According to PET-OMat-S (machine-learned potential), CrMn₂Ni (space group P4/mmm) (under uniaxial strain of -0.75% in the [100] direction) has an E(ε) − E(0) of 0.069 meV/atom and a uniaxial stress σ (positive in tension) of -0.239 GPa.
According to DFT-PBEsol, ordered AlAs₀.₇₅Sb₀.₂₅ (space group Pmm2) ((001) in-plane biaxial strain of -0.5%) has an E(ε) − E(0) of 0.404 meV/atom and a mean in-plane stress (negative in compression) of -0.503 GPa.
According to SevenNet-l3i5 (machine-learned potential), Al₂BP₃ (space group P3m1) ((0001) in-plane biaxial strain of -1%) has an E(ε) − E(0) of 1.625 meV/atom and a mean in-plane stress (negative in compression) of -1.530 GPa.
According to PET-OMat-S (machine-learned potential), ZrTe (space group P6̄m2) ((101̄0) in-plane biaxial strain of +1.6%) has an E(ε) − E(0) of 7.615 meV/atom and a mean in-plane stress (negative in compression) of 3.135 GPa.